Calculated properties

crystal & space group & method & result \\
\hline
HgCdIn2I4 & C2/m & r²SCAN+rVV10 & average Bader charge of Hg -0.09 e; average Bader charge of Cd 0.89 e; average Bader charge of In 0.65 e; average Bader charge of I -0.53 e \\
Au5Ge2 & C2/c & r²SCAN & partial DOS of Au 5d states at EF per eV and Au atom 0.11; partial DOS of Ge 4s states at EF per eV and Ge atom 0.097; partial DOS of Ge 4p states at EF per eV and Ge atom 0.48 \\
Sr2BiSnSe5 & Cmc21 & r²SCAN+rVV10 & partial DOS of Sr 4d states at EF per eV and Sr atom 0.039; partial DOS of Bi 6s states at EF per eV and Bi atom 0.002; partial DOS of Bi 6p states at EF per eV and Bi atom 0.36; partial DOS of Sn 5s states at EF per eV and Sn atom 0.24; partial DOS of Sn 5p states at EF per eV and Sn atom 0.069; partial DOS of Se 4p states at EF per eV and Se atom 0.10 \\
TlMn2SbCl8 & C2/m & r²SCAN+U+rVV10 & centre of gravity of the occupied Sb 5s states with respect to the top of the valence band -7.64 eV; occupation n_5p per Sb atom 1.9; occupation n_3p per Cl atom 5.5; centre of gravity of the occupied Cl 3p states with respect to the top of the valence band -2.46 eV \\